DFT results

formula; symmetry; system; method; remark; result
A15 IrMo3; -; Rh_Ir center, 1/8 substitution; r2SCAN; -; ΔE_sub 0.42 eV
WTi2VC4; C2/m; (010) surface, 6.0 Å film; r2SCAN; -; "⟨d_NN⟩ 2.011 angstrom; slab thickness d between the centres of the outermost atoms 4.579 angstrom; minimum interatomic distance 1.921 angstrom"
C40 Si2W; -; Ce_W center, 1/9 substitution; PBEsol; -; ΔE_sub 2.46 eV
Nb2VW; Fm-3m; (110) surface, 4.5 Å film; PBEsol; -; electron work function 4.53 eV
monoclinic O3S; P2_1/c, monoclinic; Sn_S center, 1/8 substitution; MS0; -; "net magnetic moment of the simulation cell (spin only) 2 μB; max. atomic spin moment m_s 0.748 μB"
MgPb4S4Se; C2/m; (010) surface, 8.2 Å film; HSE06; -; γ_surf 0.24 J/m²
tetragonal NbRu5Si4(110); P4/mmm, tetragonal; 6.2 Å thick; optB88-vdW; doubtful: it includes the strain energy of another functional's geometry; γ_surf 1.97 J/m²
tetragonal Al7CuY2; P4mm, tetragonal; neutral v_Al center (site 1 of 5), 30-atom supercell; PBEsol; -; density of states N(E) averaged over approximately E_F ± 0.4 eV 0.340 states/eV per atom
monoclinic Pt2SnSr2(100); C2/c, monoclinic; 9.8 Å thick; r2SCAN; -; γ_surf 0.80 J/m²
trigonal Cd3Hg3SeTe5; P3m1, trigonal; -; PBEsol; -; "arithmetic mean of the Voigt and Reuss shear moduli 13.23 GPa; VRH Young's modulus 35.94 GPa; elastic stiffness c11 60.83 GPa; elastic stiffness c12 36.35 GPa; elastic stiffness c13 28.66 GPa"
tetragonal GeO4V(110); I4_1md, tetragonal; 4.4 Å thick; HSE06; -; calculated E_gap 2.45 eV
cubic Co7Ti; Fm-3m, cubic; neutral v_Ti center, 32-atom supercell; PBEsol; doubtful; "density of states N(E) averaged over approximately E_F ± 0.4 eV 1.257 states/eV per atom; spin polarization P close to the Fermi level -44.18 %; net magnetic moment of the simulation cell (spin only) 36.78 μB; max. atomic spin moment m_s 1.543 μB"
Mg4HfSnO8; F-43m; In substituting for Sn, 1 in 4; HSE06; doubtful: the run may have ended in a false, metastable or unconverged electronic or spin state; "calculated width of the largest electronic gap close to E_F 2.227 eV; calculated gap between the highest occupied and lowest unoccupied levels 2.227 eV; max. atomic spin moment m_s 0.171 μB"
monoclinic Ge11Si3Sn2; Pm, monoclinic; neutral Si_Ge center (site 5 of 11), 32-atom cell, μ_i = μ_i(pure element); PBEsol; -; defect formation enthalpy ΔH_f 0.13 eV
PtSSe; Pm; sheet, 2 layers; r2SCAN+SOC; -; electron affinity χ 4.64 eV
Hf6VAs2; P31m; Zr substituting for Hf (12-fold site), 1 in 18; HSEsol; -; density of states N(E) averaged over approximately E_F ± 0.4 eV 0.567 states/eV per atom
trigonal N2Sc3; P-3m1, trigonal; P_N center, 1/14 substitution; r2SCAN; -; "cell length a 3.251 angstrom; lattice constant c 7.974 angstrom; mean dopant-site bond length (CN = 6) 2.448 angstrom; relative change in volume per atom 3.186 %"
tetragonal Ga4PtRh; P4/mmm, tetragonal; neutral Pt_Rh center, 48-atom cell, μ_i = μ_i(pure element); r2SCAN+SOC; -; defect formation enthalpy ΔH_f -0.43 eV
orthorhombic Ir2MgRhY3Zn2; Amm2, orthorhombic; -; HSE06; -; density of states N(E) averaged over approximately E_F ± 0.4 eV 0.413 states/eV per atom
tetragonal AgMgSc4(110); P4/mmm, tetragonal; 9.2 Å thick; HSE06; -; electron work function 3.02 eV
rhombohedral AlAs6In5; R3, rhombohedral; neutral Al_In center (site 1 of 3), 24-atom cell, μ_i = μ_i(pure element); PBEsol; -; defect formation enthalpy ΔH_f -0.45 eV
orthorhombic InSn5(010); Cmmm, orthorhombic; 14.4 Å thick; r2SCAN; doubtful; γ_surf 0.36 J/m²
monoclinic MoS8W3; Pm, monoclinic; ultrathin sheet, N = 2 layers; rev-vdW-DF2; doubtful; electron affinity χ 4.26 eV
orthorhombic Ir5Ta(100); Cmmm, orthorhombic; 7.7 Å thick; BLYP; -; electron work function 4.21 eV